Calculated properties

crystal & case & functional & remark & electron affinity (from the bulk band edge, mean of both faces) [eV] \\
\hline
a free-standing (100) film of 6 cation layers cut from monoclinic (P21/c) Hf0.5Zr0.5O2 & Hf and Zr in alternate planes, 2×1 cell, bare & HSE06 on r2SCAN+rVV10 geometries & not checked against measurements; the k-mesh can miss a band edge & 3.22 \\
t-HfO$_{2}$ (001) slab in vacuum (P42/nmc, 8 cation layers) & Miller indices referred to a 3.6 × 3.6 × 5.2 Å cell, clean surface & r2SCAN+rVV10 & not checked against measurements; the k-mesh can miss a band edge & 3.18 \\
free-standing (211) slab of antipolar orthorhombic (Pbca) ZrO$_{2}$ with 3 cation layers & Miller indices referred to a 10.1 × 5.3 × 5.1 Å cell, clean surface & one-shot HSE06 on r2SCAN+rVV10 orbitals and geometries & not checked against measurements; the k-mesh can miss a band edge & 2.62 \\